At the r²SCAN level, the half-Heusler MgAuSn (331) surface shows a surface formation energy of 0.90 J m⁻². At the r²SCAN level, the (10-1) surface of CrVS3 [P21/m] shows a surface formation energy of 0.36 J m⁻². At the r2SCAN+rVV10 level, the Nb3V (111) surface [Fm-3m, no. 225] shows a surface formation energy of 2.84 J m⁻². At the r²SCAN level, the (321) surface of Ba4Sb2Te [I-42d] shows a surface formation energy of 0.52 J m⁻². According to r2SCAN+rVV10, the Rb5Ga12Ge14As8 (311) surface [F-43m, no. 216] has a surface formation energy of 0.67 J m⁻². At the r²SCAN level, the Ba3Ga2O6 (001) surface [I4/mmm, no. 139] shows a surface formation energy of 0.44 J m⁻². At the r²SCAN level, the Pt3Ag2Au3B (21-30) surface [P-62m, no. 189] (remark: perhaps lowered by a distortion) shows a surface formation energy of 0.82 J m⁻². According to r²SCAN, the RaTiO3 (120) surface [Pbcm, no. 57] has a surface formation energy of 0.56 J m⁻².